First-principles data

formula, case, functional, remark, result
"alpha-cristobalite SiO2 (101) surface, single silanol coverage 4.9 /nm²", "reaction O-Hf(NEtMe)3* + H2 → O-HfH(NEtMe)2* + HNEtMe (co-reactant's ligand exchange; following O-H* + Hf(NEtMe)4 → O-Hf(NEtMe)3* + HNEtMe; the grafted Hf is bonded to one O and one OH of the surface), 1.63 nm² surface cell", r²SCAN+rVV10, -, "ZPE shift of the forward reaction barrier, from the adsorbed state 0.07 eV; change in the transition-state energy on including ZPE, versus separated reactants 0.13 eV; zero-point vibrational contribution to ΔE_ads in the pre-reaction state 0.07 eV; difference in zero-point energy between the separated products and the separated reactants (products minus reactants) 0.19 eV"
otherwise hydrogen-terminated Si(001) 2x1 surface, "reaction SiH4(g) → SiH3* + H* (dissociative adsorption) at the two atoms of one dimer (bare Si and bare Si), 2.36 nm² surface cell", r²SCAN+rVV10, -, "ZPE shift of the forward reaction barrier, from the adsorbed state -0.01 eV; change in the transition-state energy on including ZPE, versus separated reactants 0.02 eV; zero-point vibrational contribution to ΔE_ads in the pre-reaction state 0.04 eV; change in zero-point energy from the separated reactants to the product 0.05 eV"
otherwise hydrogen-terminated Ge(111) surface, "reaction CH3* + H* → CH4(g) (recombinative desorption) at two neighbouring top atoms (Ge-CH3 and Ge-H), 1.25 nm² surface cell", r²SCAN+rVV10, -, "zero-point correction to the activation barrier -0.11 eV; ZPE contribution to the reaction energy, taken to the separated products 0.01 eV"
Si0.5Ge0.5(100) (2×1) reconstruction with one Cl on each atom of the dimers, "etch step (*Si)2(*SiCl)GeCl → the surface without it + GeCl2(g) (GeCl2 leaving, with its neighbour's Cl), reactant-state bonds at one Ge centre: r(Ge–Cl) = 2.16 Å, r(Ge–Si) = 2.40/2.41/2.46 Å, cell area = 1.22 nm²", r²SCAN+rVV10, one random arrangement of the alloy; other bonds change too; the saddle covers only part of the step; the saddle may be that of another motion, zero-point correction to the activation barrier -0.08 eV
GaN(0001) with H background coverage around the reaction site, "reaction NH3(g) + C2H5* → NH2* + C2H6(g) (exchange with a surface group; the molecule's H atom bonds to the surface group's C atom, and the rest of the molecule stays on the surface) at a surface Ga atom, three-quarters of the surface atoms H-terminated, an adjacent Ga among them, A = 1.05 nm² per cell", r²SCAN+rVV10, -, "ZPE shift of the forward reaction barrier, from the adsorbed state -0.15 eV; change in the transition-state energy on including ZPE, versus separated reactants -0.01 eV; zero-point vibrational contribution to ΔE_ads in the pre-reaction state 0.13 eV; difference in zero-point energy between the separated products and the separated reactants (products minus reactants) 0.07 eV"
hydroxylated m-HfO2(001) with 7.6 bridging OH groups per nm², "reaction O-H* + O-MoO2Cl* → (O)2MoO2* + HCl (later ligand exchange; following O-H* + MoO2Cl2 → O-MoO2Cl* + HCl; the grafted Mo is bonded to two O and one OH of the surface), 1.06 nm² surface cell", r²SCAN+rVV10, the saddle covers only part of the step, zero-point correction to the activation barrier 0.00 eV
β-Si3N4(0001) with 6.0 F and 6.0 NH per nm², "ligand transfer F* + Si(CH3)4 → CH3* + SiF(CH3)3, which hands CH3 to a top Si atom (originally bonded to 3 N and 1 F), 1.50 nm² cell", r²SCAN+rVV10, -, "difference in zero-point energy between the transition state and the adsorbed state (TS minus adsorbed) -0.04 eV; difference in zero-point vibrational energy between the transition state and the separated reactants -0.03 eV; change in zero-point energy on adsorption, before reaction 0.01 eV; reaction ZPE change, ΔZPE_rxn (separated products minus separated reactants) 0.01 eV"